DFT (PBE) predicts that the (110) surface of MnAu2Al [Fm-3m] (4.5 Å film) has a magnetic moment of 1.14 μB per atom. r2SCAN meta-GGA predicts that zircon-type thorium germanate has a bulk modulus of 169 GPa. As measured, it has a bulk modulus of 186 GPa (zircon). DFT (PBEsol) predicts that Vac_Hf⁰ (site 1 of 2) in SnHf2SiO8 [Imm2] (24-atom supercell) (remark: doubtful: the moment doesn't fit the electron count, so bands are partly filled on this k-mesh) has a calculated widest gap near the Fermi level of 2.293 eV and a calculated gap between filled and empty levels of 0.000 eV. MACE-MPA-0 (machine-learned potential) predicts that YInAl2O6 [R32] has a volume of 10.4 Å³ per atom. DFT (PBE) predicts that the (100) facet of stishovite (silica) [P4_2/mnm] (16.9-Å-thick slab) has an ionization energy of 8.51 eV. When SiO2 (amorphous) is measured, the ionisation energy is 9.4 eV. PBE+D3(BJ) gives a two-dimensional crystal of tin monoxide [Pmn2_1] (3 ML) (remark: doubtful) a hole mass (harmonic mean over directions) of 1.860 m_e. DFT (PBE) predicts that Ga5PAs4 [R3m] has a formation energy of -0.36 eV per atom. DFT-LDA gives Sr substituting for Y in YRu3B2 [Cmmm] (under -1.6% of biaxial strain in the (10-10) plane, 1 in 6) a density of states within about 0.4 eV of the Fermi level of 0.643 states/eV per atom. DFT (PBE) gives a Si2CGe(11-20) slab [P3m1] (3.4-Å-thick slab) a density of states within about 0.2 eV of the Fermi level of 0.109 states/eV per atom. r2SCAN meta-GGA gives the (100) surface of ZrO2 [P42/nmc] (9.0 Å film) a mean distance to the nearest neighbour of 2.061 Å, a distance between the film's outermost nuclei of 7.331 Å and a shortest distance between two atoms of 2.018 Å. DFT (PBE) gives the (10-10) surface of WN [P63mc] (5.0 Å film) a work function of 4.86 eV. In the lab, WN (phase not stated) shows a work function of 5 eV (capacitor top electrode material). vdW-DF-cx predicts that Br_Te in Hf3SSe4Te [P3m1] (1 in every 4 substituted) (remark: doubtful) has a density of states within about 0.4 eV of the Fermi level of 0.164 states/eV per atom. DFT (PBEsol) gives a Li2AgP(0001) slab [P6_3/mmc] (11.5-Å-thick slab) a surface energy of 0.56 J/m². DFT (PBE) gives S_N (site 2 of 4) in alpha-silicon nitride (1 in every 16 substituted) a lattice constant a of 8.035 Å, a lattice constant c of 5.651 Å, a mean distance from the doped site to its 3 nearest neighbours of 2.095 Å and a change in volume per atom of 4.692 %. SevenNet-0+D3(BJ) (machine-learned potential) gives a w-aluminum nitride(10-10) slab (13.5-Å-thick slab) a surface energy of 2.56 J/m². PBE0@PBE gives a two-dimensional crystal of skippenite (Bi2Se2Te) (3 ML) an electron affinity of 4.42 eV. r2SCAN meta-GGA predicts that a HfNi3(0001) slab [R-3m] (19.0-Å-thick slab) has a density of states within about 0.2 eV of the Fermi level of 0.257 states/eV per atom. PET-OMAD-S (machine-learned potential) gives the (001) surface of rutile TiO2 [P42/mnm] (7.4 Å film) a surface energy of 1.74 J/m². In the lab, TiO2 (rutile, P42/mnm) shows a mean surface energy of 2.2 J/m² (calorimetry). DFT-LDA gives Li12Cl9IBr2 [C2/m] a hole mass (harmonic mean over directions) of 0.700 m_e and an energy of mixing from Li4Cl3Br and Li4Cl3I in the R-3m structure of 1.929 meV/atom. DFT (PBEsol) predicts that a two-dimensional crystal of GeSSe has a lattice constant a of 3.483 Å and a height between the outermost atoms of 2.895 Å. LAK predicts that TaVN2 [Cm] (remark: doubtful: it includes the strain energy of another functional's geometry) has a formation energy of -1.16 eV per atom. DFT (PBE) predicts that the (11-20) surface of Al4P3As [R3m] (7.9 Å film) has an ionization energy of 5.63 eV. rev-vdW-DF2 gives As2SeS2 [Cm] a hole mass (harmonic mean over directions) of 0.304 m_e, a shear modulus (Hill average) of 21.90 GPa, a Young's modulus (Hill average) of 53.60 GPa, a highest zone-centre vibration of the computed cell of 318.0 cm⁻¹, an energy of mixing from As2Se3 and As2S3 in the C2/m structure of 9.385 meV/atom and a Poisson's ratio (Hill average) of 0.224. DFT (PBE) gives a TaVO5(010) slab [P2_1/m] (7.5-Å-thick slab) a calculated smallest direct gap of 1.810 eV. DFT (PBEsol) gives an alpha-zinc diphosphide(001) slab (18.4-Å-thick slab) a surface energy of 0.60 J/m². DFT (PBE) predicts that a neutral As vacancy (site 1 of 3) in Al5PSbAs3 [P1] (30-atom cell) (remark: doubtful: the moment doesn't fit the electron count, so bands are partly filled on this k-mesh) has a calculated gap between filled and empty levels of 0.000 eV. PET-OMat-S (machine-learned potential) gives CdZnSe2 [Pmc2_1] a shear modulus (Hill average) of 19.54 GPa, a Young's modulus (Hill average) of 51.82 GPa, a Poisson's ratio (Hill average) of 0.326, a longitudinal speed of sound in a polycrystal of 3.800 km/s, a transverse speed of sound in a polycrystal of 1.932 km/s and an elastic Debye temperature of 215.9 K. DFT-LDA predicts that H_i⁰ in TiIrO4 [Cmmm] (24-atom supercell, elemental reference states) (remark: doubtful: it includes the strain energy of another functional's geometry) has a formation energy of -0.82 eV. DFT (PBE) predicts that Si substituting for P in Sr2ZnP2 [C2/c] (1 in 12) has a lattice constant a of 9.026 Å, a lattice constant b of 12.57 Å, a lattice constant c of 6.245 Å, a mean distance from the doped site to its 2 nearest neighbours of 2.496 Å and a change in volume per atom of 0.832 %. DFT (PBE) predicts that the (10-10) surface of BaTaS3 [P63/mmc] (6.0 Å film) has a mean distance to the nearest neighbour of 2.627 Å, a distance between the film's outermost nuclei of 4.043 Å and a shortest distance between two atoms of 2.478 Å. DFT-LDA gives a rhombohedral aluminum carbide(11-20) slab (8.3-Å-thick slab) a mean distance to the nearest neighbour of 1.943 Å, a distance between the film's outermost nuclei of 6.809 Å and a shortest distance between two atoms of 1.905 Å. DFT (PBE) gives iron aluminate [Fd-3m] a lattice constant a of 8.208 Å. Measurements on it find a = 8.1 Å (spinel, 298 K).